Computed values

## tetragonal Ca₄MgSn₃ (space group I4/mcm, no. 140)
r²SCAN results
ω_p: 2.52 eV
rms band velocity at the Fermi level: 2.78 ×10⁵ m/s
ρ·λ: 29.2 ×10⁻¹⁶ Ω m²
lowest Drude plasma frequency: 1.98 eV
highest plasma frequency ω_p in any direction: 3.35 eV
figure of merit ρλ along the optimal transport axis: 22.9 ×10⁻¹⁶ Ω m²

## orthorhombic MnB₂ (manganese diboride) (space group Immm, no. 71)
r²SCAN results
ω_p: 2.10 eV
rms band velocity at the Fermi level: 2.76 ×10⁵ m/s
ρ·λ: 36.6 ×10⁻¹⁶ Ω m²
lowest Drude plasma frequency: 1.93 eV
highest plasma frequency ω_p in any direction: 2.40 eV
figure of merit ρλ along the optimal transport axis: 31.3 ×10⁻¹⁶ Ω m²

## orthorhombic Pd₃Bi (space group Pmmn, no. 59)
r²SCAN results
ω_p: 4.71 eV
rms band velocity at the Fermi level: 5.49 ×10⁵ m/s
ρ·λ: 13.5 ×10⁻¹⁶ Ω m²
lowest Drude plasma frequency: 3.71 eV
highest plasma frequency ω_p in any direction: 5.44 eV
figure of merit ρλ along the optimal transport axis: 10.1 ×10⁻¹⁶ Ω m²

## orthorhombic Zr₂Au₃Ga (space group Fmmm, no. 69)
r²SCAN results
ω_p: 4.98 eV
rms band velocity at the Fermi level: 5.98 ×10⁵ m/s
ρ·λ: 12.3 ×10⁻¹⁶ Ω m²
lowest Drude plasma frequency: 3.06 eV
highest plasma frequency ω_p in any direction: 7.43 eV
figure of merit ρλ along the optimal transport axis: 5.71 ×10⁻¹⁶ Ω m²

## Th6Si2PTe3 (space group C2/m)
r2SCAN+rVV10 results
ω_p: 3.03 eV
rms band velocity at the Fermi level: 4.27 ×10⁵ m/s
ρ·λ: 24.7 ×10⁻¹⁶ Ω m²
lowest Drude plasma frequency: 1.79 eV
highest plasma frequency ω_p in any direction: 3.54 eV
figure of merit ρλ along the optimal transport axis: 19.2 ×10⁻¹⁶ Ω m²

## rhombohedral CaLa₂Ir (space group R3̄m, no. 166)
r²SCAN results
ω_p: 3.21 eV
rms band velocity at the Fermi level: 4.09 ×10⁵ m/s
ρ·λ: 20.6 ×10⁻¹⁶ Ω m²
lowest Drude plasma frequency: 3.19 eV
highest plasma frequency ω_p in any direction: 3.23 eV
figure of merit ρλ along the optimal transport axis: 20.6 ×10⁻¹⁶ Ω m²

## triclinic Sc₃Fe₂Ge₄ (space group P1̄, no. 2)
r²SCAN results
ω_p: 1.89 eV
rms band velocity at the Fermi level: 2.43 ×10⁵ m/s
ρ·λ: 35.3 ×10⁻¹⁶ Ω m²
lowest Drude plasma frequency: 1.67 eV
highest plasma frequency ω_p in any direction: 2.11 eV
figure of merit ρλ along the optimal transport axis: 29.4 ×10⁻¹⁶ Ω m²

## monoclinic Ca₅Ga₄ (space group C2/m, no. 12)
r²SCAN results
ω_p: 2.47 eV
rms band velocity at the Fermi level: 3.29 ×10⁵ m/s
ρ·λ: 29.0 ×10⁻¹⁶ Ω m²
lowest Drude plasma frequency: 1.92 eV
highest plasma frequency ω_p in any direction: 3.16 eV
figure of merit ρλ along the optimal transport axis: 18.3 ×10⁻¹⁶ Ω m²

## monoclinic Nb₂Mo₄Zn₃C₃ (space group C2/c, no. 15)
r²SCAN results
ω_p: 2.81 eV
rms band velocity at the Fermi level: 2.98 ×10⁵ m/s
ρ·λ: 20.0 ×10⁻¹⁶ Ω m²
lowest Drude plasma frequency: 2.15 eV
highest plasma frequency ω_p in any direction: 3.09 eV
figure of merit ρλ along the optimal transport axis: 16.7 ×10⁻¹⁶ Ω m²

## triclinic Sr₄ZnIr₃O₁₂ (space group P1̄, no. 2)
r²SCAN results
ω_p: 0.88 eV
rms band velocity at the Fermi level: 1.63 ×10⁵ m/s
ρ·λ: 113 ×10⁻¹⁶ Ω m²
lowest Drude plasma frequency: 0.66 eV
highest plasma frequency ω_p in any direction: 1.17 eV
figure of merit ρλ along the optimal transport axis: 76.3 ×10⁻¹⁶ Ω m²

## cubic La₆YTe₈ (space group Fm3̄m, no. 225)
r2SCAN+rVV10 results
ω_p: 3.30 eV
rms band velocity at the Fermi level: 5.46 ×10⁵ m/s
ρ·λ: 26.3 ×10⁻¹⁶ Ω m²

## hexagonal Ca₃In₃SnBi₂ (space group P6̄2m, no. 189)
r2SCAN+rVV10 results
ω_p: 4.01 eV
rms band velocity at the Fermi level: 6.49 ×10⁵ m/s
ρ·λ: 21.4 ×10⁻¹⁶ Ω m²
lowest Drude plasma frequency: 3.08 eV
highest plasma frequency ω_p in any direction: 4.40 eV
figure of merit ρλ along the optimal transport axis: 17.9 ×10⁻¹⁶ Ω m²

## monoclinic Mg₄RhAu (space group C2/m, no. 12)
r²SCAN results
ω_p: 5.63 eV
rms band velocity at the Fermi level: 8.45 ×10⁵ m/s
ρ·λ: 13.6 ×10⁻¹⁶ Ω m²
lowest Drude plasma frequency: 5.11 eV
highest plasma frequency ω_p in any direction: 6.35 eV
figure of merit ρλ along the optimal transport axis: 10.7 ×10⁻¹⁶ Ω m²

## tetragonal PtZnGe (space group P4/nmm, no. 129)
r²SCAN results
ω_p: 5.97 eV
rms band velocity at the Fermi level: 8.69 ×10⁵ m/s
ρ·λ: 12.8 ×10⁻¹⁶ Ω m²
lowest Drude plasma frequency: 4.34 eV
highest plasma frequency ω_p in any direction: 6.63 eV
figure of merit ρλ along the optimal transport axis: 10.6 ×10⁻¹⁶ Ω m²

## HfNbGe2Sb2 (space group P4mm)
r²SCAN results
ω_p: 3.14 eV
rms band velocity at the Fermi level: 5.26 ×10⁵ m/s
ρ·λ: 27.9 ×10⁻¹⁶ Ω m²
lowest Drude plasma frequency: 1.70 eV
highest plasma frequency ω_p in any direction: 3.65 eV
figure of merit ρλ along the optimal transport axis: 21.1 ×10⁻¹⁶ Ω m²

## tetragonal La₂Ag₃AuSn₄ (space group P4̄m2, no. 115)
r²SCAN results
ω_p: 3.79 eV
rms band velocity at the Fermi level: 5.52 ×10⁵ m/s
ρ·λ: 20.3 ×10⁻¹⁶ Ω m²
lowest Drude plasma frequency: 3.21 eV
highest plasma frequency ω_p in any direction: 4.05 eV
figure of merit ρλ along the optimal transport axis: 18.0 ×10⁻¹⁶ Ω m²

## YCoSn (space group C2/m)
r²SCAN results
ω_p: 2.64 eV
rms band velocity at the Fermi level: 3.17 ×10⁵ m/s
ρ·λ: 25.9 ×10⁻¹⁶ Ω m²
lowest Drude plasma frequency: 2.38 eV
highest plasma frequency ω_p in any direction: 2.79 eV
figure of merit ρλ along the optimal transport axis: 24.6 ×10⁻¹⁶ Ω m²

## hexagonal Hf₃NiAl₃Si₂ (space group P6̄2m, no. 189)
r²SCAN results
ω_p: 2.95 eV
rms band velocity at the Fermi level: 3.32 ×10⁵ m/s
ρ·λ: 21.5 ×10⁻¹⁶ Ω m²
lowest Drude plasma frequency: 2.15 eV
highest plasma frequency ω_p in any direction: 3.28 eV
figure of merit ρλ along the optimal transport axis: 17.9 ×10⁻¹⁶ Ω m²

## orthorhombic La₅YAu₆ (space group Immm, no. 71)
r²SCAN results
ω_p: 4.16 eV
rms band velocity at the Fermi level: 5.00 ×10⁵ m/s
ρ·λ: 15.5 ×10⁻¹⁶ Ω m²
lowest Drude plasma frequency: 4.00 eV
highest plasma frequency ω_p in any direction: 4.35 eV
figure of merit ρλ along the optimal transport axis: 13.9 ×10⁻¹⁶ Ω m²

## WMnPt4 (space group P4/mmm)
r²SCAN results
ω_p: 5.11 eV
rms band velocity at the Fermi level: 5.37 ×10⁵ m/s
ρ·λ: 11.1 ×10⁻¹⁶ Ω m²
lowest Drude plasma frequency: 2.94 eV
highest plasma frequency ω_p in any direction: 5.90 eV
figure of merit ρλ along the optimal transport axis: 8.64 ×10⁻¹⁶ Ω m²

## tetragonal ZrNiIrZn (space group I4̄m2, no. 119)
r²SCAN results
ω_p: 4.69 eV
rms band velocity at the Fermi level: 6.34 ×10⁵ m/s
ρ·λ: 14.3 ×10⁻¹⁶ Ω m²
lowest Drude plasma frequency: 2.50 eV
highest plasma frequency ω_p in any direction: 7.31 eV
figure of merit ρλ along the optimal transport axis: 5.91 ×10⁻¹⁶ Ω m²

## Mn3Rh (space group I4/mmm)
r²SCAN results
ω_p: 2.80 eV
rms band velocity at the Fermi level: 3.10 ×10⁵ m/s
ρ·λ: 21.2 ×10⁻¹⁶ Ω m²
lowest Drude plasma frequency: 2.23 eV
highest plasma frequency ω_p in any direction: 3.04 eV
figure of merit ρλ along the optimal transport axis: 18.5 ×10⁻¹⁶ Ω m²

## ScZr6In (space group P-6m2)
r²SCAN results
ω_p: 1.45 eV
rms band velocity at the Fermi level: 2.08 ×10⁵ m/s
ρ·λ: 53.1 ×10⁻¹⁶ Ω m²
lowest Drude plasma frequency: 1.36 eV
highest plasma frequency ω_p in any direction: 1.61 eV
figure of merit ρλ along the optimal transport axis: 43.2 ×10⁻¹⁶ Ω m²

## Y3PtO (space group Cmcm)
r²SCAN results
ω_p: 2.47 eV
rms band velocity at the Fermi level: 2.73 ×10⁵ m/s
ρ·λ: 23.7 ×10⁻¹⁶ Ω m²
lowest Drude plasma frequency: 1.44 eV
highest plasma frequency ω_p in any direction: 3.26 eV
figure of merit ρλ along the optimal transport axis: 14.1 ×10⁻¹⁶ Ω m²